First-principles data

CdBr3 [C2, monoclinic] by GAM -> calculated Eg^dir 2.131 eV